Task: estimate the r²SCAN result for Y2CuSi (Amm2).
Answer: formation energy -0.59 eV/atom

Q: What does r²SCAN give for Mg2Au3 (I4/mmm)?
A: The formation energy is -0.53 eV/atom.

Q: What does r²SCAN give for intermetallic ZrMn$_{6}$Sn$_{6}$ (P6/mmm, No. 191)?
A: The formation energy is -0.14 eV/atom.

Q: What does r²SCAN give for Sr$_{3}$InAlO$_{6}$ (strontium indium aluminum oxide) (R$\bar{3}$c, No. 167)?
A: The formation energy is -2.85 eV/atom.

Task: estimate the r²SCAN result for LiNdP4N8 (Pnma).
Answer: formation energy -1.01 eV/atom

Task: estimate the r²SCAN result for Zr2Mn4P3 (P-62m).
Answer: formation energy -0.91 eV/atom

Q: What does r²SCAN give for Au$_{14}$InSb (gold indium antimonide) (Amm2, No. 38)?
A: The formation energy is 0.02 eV/atom.

Task: estimate the r²SCAN+U result for Rb$_{2}$FePu$_{3}$O$_{12}$ (rubidium iron plutonium oxide) (C2/m, No. 12).
Answer: formation energy -2.31 eV/atom